Simulation summary

Compound  Space group  System  Method  Remark  Result
RuAl (ruthenium aluminide)  Pm$\bar{3}$m  free-standing (111) slab, 0.43 nm thick,, 5 atomic layers, both faces Al-terminated  RPBE on rescaled r2SCAN geometries  functionals differ widely on its moments  largest local magnetic moment on any atom 0.00 μ_B
Co (cobalt)  Fm$\bar{3}$m  free-standing (111) slab, 1.8 nm thick,, 9 atomic layers  r2SCAN on rescaled PBEsol geometries  a lower magnetic state may have been missed  largest local magnetic moment on any atom 1.91 μ_B; algebraically smallest magnetic moment on any atom (largest moment defined as positive) 1.87 μ_B; Σμ_i over all atoms in the 9-atom cell 16.99 μ_B
Ru  P63/mmc  free-standing 1.21 nm diameter [2-1-10] nanowire, 23 atoms per repeat  PBEsol on rescaled r2SCAN geometries  functionals differ widely on its moments; its moments gain little, and may vanish with more k-points  largest local magnetic moment on any atom 0.00 μ_B